Simulation summary

cubic CsRbW4O12 (#216) | PBE | volume per atom: 15.8 Å³ per atom
orthorhombic Co3Pd (#25), In incorporated on the Pd sublattice (InPd), 1/8 substitution | PET-OMat-S (machine-learned potential) | substitutional energy: 0.56 eV
CuPt-ordered GaInAs2 (R3m), neutral In interstitial, 28-atom cell, from the pure elements | PBEsol (remark: doubtful) | E_form: 2.63 eV
monoclinic HfZrTi2S8 (#3) | GFN1-xTB (tight binding) | volume per atom: 19.8 Å³ per atom
orthorhombic In2AlN3 (#36), (100)-oriented surface, d_slab = 10.2 Å | HSE06@PBE | IP: 6.04 eV
Ti2SiGe (Pmn21), (100) surface, 7.3 Å film | PBEsol | work function: 3.98 eV
HfGeSn2O8 (Immm) | PBE | average nearest-neighbor distance around Ge (CN = 6): 1.962 Å
zincblende GaP, (110)-oriented surface, d_slab = 3.8 Å | rSCAN | calculated band gap: 2.20 eV [observed: bulk GaP (F-43m): band gap 2.24 eV (300 K)]
Al2Ga2NAs3 (C2) | PBE | directional harmonic mean hole mass ⟨1/mh*⟩⁻¹: 0.124 m_0 | enthalpy of mixing ΔH_mix from the I-42m end members Ga4NAs3 and Al4NAs3: -1.486 meV atom⁻¹
rhombohedral Sr2NCl (#166), C incorporated on the N sublattice (CN), 1/7 substitution | HSE06@PBE | calculated energy separation between the highest filled and lowest empty states: 1.384 eV | net magnetic moment of the simulation cell (spin only): 1 μB | largest on-site spin moment: 0.197 μB
HfMoSi (Pnma), (001) surface, 4.1 Å film | PBEsol | DOS within ~0.2 eV of EF: 0.884 states/eV per atom
Ag2PdO2 (Immm) | r2SCAN | calculated band gap: 0.24 eV